First-principles data

## NiAs-type cobalt arsenide
r²SCAN+rVV10 results
density: 8.33 g/cm³
energy above competing phases: 37 meV/atom
cohesive energy: 4.21 eV/atom
states at Fermi level: 0.49 per eV per atom
lab value: CoAs (modderite, Pnma): density 8.28 g/cm³